Relaxed structures from a DFT study of the ligand transfer F* + HCl → Cl* + HF, which hands Cl to a top Sc atom (originally bonded to 5 F) on ScF3(100) at its fivefold site

They can include metastable forms and reference structures, such as a clean host or a free molecule. Learned potentials proposed many of the starting structures, and made any amorphous part.

A slab (ClF90HSc30), relaxed in r2SCAN+rVV10 with the first 35 atoms held:
122
Lattice="12.7155 0 0 0 12.7155 0 0 0 25" pbc="T T F"
F 8.837 1.39 6.002
F 1.21 3.934 6.002
F 6.298 6.477 6
F 11.379 9.02 6.001
F 3.749 11.561 6.002
Sc 8.912 1.263 7.825
Sc 1.282 3.806 7.824
Sc 6.368 6.349 7.822
Sc 11.455 8.892 7.823
Sc 3.825 11.435 7.824
F 10.866 0.598 7.906
F 0.639 1.844 7.917
F 3.237 3.141 7.907
F 5.725 4.387 7.916
F 8.323 5.684 7.906
F 10.812 6.931 7.918
F 0.694 8.227 7.902
F 3.183 9.474 7.919
F 5.78 10.771 7.905
F 8.268 12.017 7.918
F 4.487 0.663 8.087
F 6.963 1.904 8.101
F 9.573 3.205 8.089
F 12.049 4.447 8.099
F 1.943 5.748 8.091
F 4.419 6.989 8.096
F 7.029 8.292 8.088
F 9.506 9.533 8.1
F 12.117 10.835 8.087
F 1.877 12.076 8.102
Sc 0.005 0.001 8.293
Sc 5.091 2.544 8.293
Sc 10.177 5.087 8.293
Sc 2.548 7.63 8.292
Sc 7.634 10.173 8.293
F 8.961 1.148 9.992
F 1.361 3.695 9.975
F 6.434 6.208 10.007
F 11.529 8.771 9.975
F 3.901 11.318 9.977
F 12.653 0.122 10.208
F 5.016 2.707 10.206
F 10.071 5.287 10.197
F 2.457 7.764 10.208
F 7.547 10.377 10.191
F 6.934 8.301 11.847
F 9.468 3.217 11.912
Sc 1.271 3.806 11.929
F 12.049 4.37 11.89
Sc 11.458 8.88 11.927
Sc 3.828 11.442 11.93
F 4.378 0.666 11.973
Sc 8.905 1.265 11.967
F 6.956 1.819 12.018
F 1.832 5.747 12.034
Sc 6.371 6.362 11.985
F 4.42 6.907 11.98
F 9.52 9.46 11.956
F 12.018 10.817 12.023
F 1.887 11.992 11.995
F 10.838 0.692 12.2
F 0.722 1.877 12.2
F 3.19 3.26 12.213
Sc 10.18 5.065 12.224
F 10.902 6.953 12.209
F 0.663 8.335 12.224
F 3.272 9.514 12.197
Sc 7.639 10.156 12.207
F 5.756 10.883 12.233
F 8.357 12.039 12.205
Sc 5.088 2.547 12.263
F 5.813 4.431 12.26
F 8.304 5.793 12.279
Sc 2.561 7.622 12.269
Sc 0.007 12.701 12.267
F 8.903 1.561 13.99
F 1.085 3.947 14.005
F 6.267 6.666 14.023
F 11.322 8.974 14.002
F 3.764 11.59 14.004
F 7.633 9.709 14.138
F 5.046 2.39 14.206
F 10.44 4.83 14.182
F 2.628 7.537 14.226
F 0.088 12.564 14.218
F 8.219 12.002 15.032
F 8.323 5.73 15.568
Sc 8.806 1.054 15.901
Sc 1.213 3.812 15.919
F 5.769 4.528 15.95
Sc 11.439 8.825 15.908
Sc 3.813 11.488 15.919
F 10.726 0.509 16.02
Sc 6.444 6.435 15.997
F 6.985 1.819 16.147
F 0.594 1.929 16.107
F 3.083 3.191 16.12
F 0.597 8.223 16.066
Sc 7.7 10.318 16.058
F 5.737 10.859 16.126
Sc 10.088 4.947 16.187
F 1.864 5.665 16.249
F 10.814 6.93 16.179
F 3.244 9.59 16.152
F 4.414 0.613 16.321
Sc 5.089 2.61 16.321
F 9.497 3.003 16.266
F 4.544 7.006 16.303
F 9.566 9.508 16.26
F 12.069 10.672 16.277
F 1.943 12.036 16.271
Sc 12.677 12.668 16.348
Sc 2.585 7.619 16.358
F 7.045 8.391 16.364
F 12.056 4.398 16.451
Cl 8.269 12.031 17.825
F 7.156 6.064 17.92
F 9.322 5.282 17.98
H 8.144 5.698 18.017
F 5.097 2.781 18.142
F 12.622 0.084 18.171
F 2.427 7.733 18.178

A slab (ClF90HSc30), relaxed in r2SCAN+rVV10 with the first 35 atoms held:
122
Lattice="12.7155 0 0 0 12.7155 0 0 0 25" pbc="T T F"
F 8.837 1.39 6.002
F 1.21 3.934 6.002
F 6.298 6.477 6
F 11.379 9.02 6.001
F 3.749 11.561 6.002
Sc 8.912 1.263 7.825
Sc 1.282 3.806 7.824
Sc 6.368 6.349 7.822
Sc 11.455 8.892 7.823
Sc 3.825 11.435 7.824
F 10.866 0.598 7.906
F 0.639 1.844 7.917
F 3.237 3.141 7.907
F 5.725 4.387 7.916
F 8.323 5.684 7.906
F 10.812 6.931 7.918
F 0.694 8.227 7.902
F 3.183 9.474 7.919
F 5.78 10.771 7.905
F 8.268 12.017 7.918
F 4.487 0.663 8.087
F 6.963 1.904 8.101
F 9.573 3.205 8.089
F 12.049 4.447 8.099
F 1.943 5.748 8.091
F 4.419 6.989 8.096
F 7.029 8.292 8.088
F 9.506 9.533 8.1
F 12.117 10.835 8.087
F 1.877 12.076 8.102
Sc 0.005 0.001 8.293
Sc 5.091 2.544 8.293
Sc 10.177 5.087 8.293
Sc 2.548 7.63 8.292
Sc 7.634 10.173 8.293
F 8.99 1.132 9.995
F 1.361 3.698 10.004
F 6.421 6.199 9.974
F 11.511 8.763 9.974
F 3.908 11.333 9.974
F 12.629 0.134 10.206
F 4.973 2.732 10.198
F 10.083 5.257 10.203
F 2.471 7.764 10.206
F 7.551 10.363 10.198
F 7.002 8.277 11.848
F 6.982 1.898 11.881
F 9.55 3.185 11.936
Sc 6.379 6.362 11.924
Sc 11.456 8.881 11.927
Sc 3.822 11.444 11.925
F 4.454 0.649 11.999
Sc 8.905 1.271 11.968
Sc 1.278 3.803 11.983
F 12.075 4.449 11.951
F 1.934 5.724 12.031
F 4.464 6.992 11.995
F 9.535 9.532 11.995
F 12.084 10.794 11.968
F 1.911 12.068 11.979
F 0.653 1.886 12.21
Sc 5.106 2.549 12.223
F 5.739 4.468 12.245
F 8.268 5.727 12.223
F 10.819 6.987 12.214
F 0.641 8.26 12.218
F 3.201 9.544 12.172
Sc 7.635 10.163 12.219
F 5.729 10.818 12.225
F 8.279 12.066 12.221
F 10.804 0.623 12.259
F 3.194 3.174 12.268
Sc 10.185 5.066 12.264
Sc 2.561 7.623 12.264
Sc 0.001 12.697 12.264
F 8.769 1.574 13.999
F 1.098 3.959 14.009
F 6.346 6.633 14.005
F 11.356 9.016 13.998
F 3.767 11.575 14.006
F 5.378 2.371 14.171
F 10.224 4.924 14.221
F 2.68 7.592 14.215
F 7.572 9.71 14.161
F 0.092 12.452 14.2
F 8.125 12.03 15.06
F 3.233 3.164 15.541
Sc 8.793 1.088 15.92
F 0.648 1.861 15.944
Sc 6.425 6.482 15.917
Sc 11.436 8.836 15.907
Sc 3.798 11.476 15.919
F 10.695 0.487 15.952
Sc 1.315 3.761 15.973
F 5.789 4.55 16.104
F 1.968 5.668 16.144
F 8.251 5.758 16.098
F 0.602 8.234 16.062
F 3.246 9.588 16.139
Sc 7.69 10.341 16.077
Sc 5.074 2.608 16.168
F 10.814 6.97 16.156
F 9.544 9.527 16.215
F 5.718 10.848 16.194
F 4.444 0.634 16.251
F 9.481 2.974 16.279
F 12.141 4.368 16.305
F 4.562 7.02 16.309
Sc 2.564 7.609 16.343
F 12.063 10.676 16.324
F 1.953 12.036 16.306
Sc 12.666 12.68 16.318
F 6.956 1.86 16.365
Sc 10.174 4.939 16.359
F 7.033 8.358 16.433
Cl 8.304 12.022 17.845
F 2.053 3.44 17.904
F 4.303 2.902 17.958
H 3.067 3.196 18.002
F 12.592 0.167 18.134
F 10.023 5.097 18.175
F 2.475 7.728 18.169

A slab (ClF89Sc30), relaxed in r2SCAN+rVV10 with the first 35 atoms held:
120
Lattice="12.7155 0 0 0 12.7155 0 0 0 25" pbc="T T F"
F 8.837 1.39 6.002
F 1.21 3.934 6.002
F 6.298 6.477 6
F 11.379 9.02 6.001
F 3.749 11.561 6.002
Sc 8.912 1.263 7.825
Sc 1.282 3.806 7.824
Sc 6.368 6.349 7.822
Sc 11.455 8.892 7.823
Sc 3.825 11.435 7.824
F 10.866 0.598 7.906
F 0.639 1.844 7.917
F 3.237 3.141 7.907
F 5.725 4.387 7.916
F 8.323 5.684 7.906
F 10.812 6.931 7.918
F 0.694 8.227 7.902
F 3.183 9.474 7.919
F 5.78 10.771 7.905
F 8.268 12.017 7.918
F 4.487 0.663 8.087
F 6.963 1.904 8.101
F 9.573 3.205 8.089
F 12.049 4.447 8.099
F 1.943 5.748 8.091
F 4.419 6.989 8.096
F 7.029 8.292 8.088
F 9.506 9.533 8.1
F 12.117 10.835 8.087
F 1.877 12.076 8.102
Sc 0.005 0.001 8.293
Sc 5.091 2.544 8.293
Sc 10.177 5.087 8.293
Sc 2.548 7.63 8.292
Sc 7.634 10.173 8.293
F 8.96 1.142 9.994
F 1.336 3.696 9.975
F 6.421 6.201 9.975
F 11.52 8.772 9.976
F 3.903 11.324 9.979
F 12.651 0.123 10.208
F 5.027 2.699 10.207
F 10.099 5.255 10.205
F 2.467 7.766 10.209
F 7.548 10.364 10.197
F 6.984 8.281 11.838
F 9.53 3.193 11.916
Sc 1.274 3.803 11.929
Sc 6.371 6.362 11.927
Sc 11.452 8.879 11.93
Sc 3.826 11.443 11.931
F 4.442 0.648 12.002
Sc 8.91 1.266 11.97
F 6.979 1.88 12.019
F 12.072 4.431 11.992
F 1.896 5.729 12.015
F 4.446 6.971 11.995
F 9.53 9.517 11.982
F 12.078 10.796 12.008
F 1.909 12.055 11.988
F 10.818 0.628 12.209
F 0.66 1.895 12.202
F 3.181 3.198 12.18
F 5.752 4.464 12.242
F 8.269 5.745 12.232
F 10.833 6.978 12.208
F 0.641 8.272 12.229
F 3.21 9.534 12.196
Sc 7.634 10.159 12.219
F 5.733 10.823 12.231
F 8.29 12.058 12.212
Sc 5.094 2.549 12.265
Sc 10.173 5.064 12.267
Sc 2.554 7.622 12.269
Sc 0.007 12.698 12.27
F 8.905 1.546 13.992
F 1.194 3.932 13.997
F 6.327 6.653 13.999
F 11.33 8.997 13.999
F 3.766 11.578 14.007
F 5.078 2.471 14.216
F 10.23 4.909 14.223
F 2.645 7.526 14.225
F 7.583 9.688 14.155
F 0.109 12.538 14.216
F 8.215 11.988 15.041
Sc 8.828 1.063 15.912
Sc 1.26 3.793 15.913
Sc 6.4 6.479 15.914
Sc 11.428 8.824 15.908
Sc 3.814 11.482 15.922
F 10.741 0.484 15.999
F 6.993 1.812 16.144
F 0.651 1.901 16.084
F 3.133 3.181 16.144
F 5.77 4.581 16.075
F 8.238 5.764 16.077
F 10.808 6.957 16.142
F 0.594 8.219 16.052
F 3.233 9.586 16.135
Sc 7.698 10.329 16.073
F 9.55 9.514 16.247
F 5.729 10.832 16.154
F 4.439 0.608 16.286
Sc 5.115 2.598 16.345
F 9.492 2.965 16.301
F 12.118 4.376 16.321
F 1.917 5.652 16.251
F 4.538 7.037 16.318
F 12.078 10.668 16.293
F 1.96 12.034 16.302
Sc 10.129 4.938 16.365
Sc 2.554 7.623 16.36
F 7.031 8.357 16.435
Sc 12.688 12.661 16.351
Cl 8.273 12.027 17.834
F 12.613 0.097 18.171
F 5.091 2.718 18.169
F 10.003 5.126 18.179
F 2.432 7.75 18.181
